Computed values

| Formula | System | Method | Result |
|---|---|---|---|
| gaseous Ge(OMe)4⁻ | doublet, anion of: tetramethoxygermane | ωB97X-D3(BJ) | stockholder (Hirshfeld) charge on Ge 0.39 e; least positive Hirshfeld partial charge on a methoxide ligand -0.37 e; maximum Hirshfeld group charge q(OMe) of an individual methoxo ligand -0.32 e; Hirshfeld ρ_s(Ge) 0.53; lowest net spin population on one methoxy moiety from Hirshfeld partitioning 0.04; highest sum of Hirshfeld atomic spin populations over one methoxido ligand 0.20 |
| gaseous GeH2I2⁻ | doublet, anion of: diiodogermane | ωB97X-D3(BJ) | stockholder (Hirshfeld) charge on Ge 0.02 e; partial charge per H atom (Hirshfeld) -0.10 e; partial charge per I atom (Hirshfeld) -0.41 e; Hirshfeld ρ_s(Ge) 0.47; unpaired spin population on each hydrogen from Hirshfeld analysis 0.04; unpaired spin population on each iodine from Hirshfeld analysis 0.23 |
| gaseous GeFBr2⁻ | singlet, anion of: dibromofluorogermyl radical | ωB97X-D3(BJ) | stockholder (Hirshfeld) charge on Ge 0.09 e; stockholder (Hirshfeld) charge on F -0.33 e; partial charge per Br atom (Hirshfeld) -0.38 e |
| gaseous GeH2FCl⁺ | doublet, cation of: chlorofluorogermane | ωB97X-D3(BJ) | stockholder (Hirshfeld) charge on Ge 0.67 e; partial charge per H atom (Hirshfeld) 0.04 e; stockholder (Hirshfeld) charge on F -0.17 e; stockholder (Hirshfeld) charge on Cl 0.41 e; Hirshfeld ρ_s(Ge) 0.03; unpaired spin population on each hydrogen from Hirshfeld analysis 0.02 |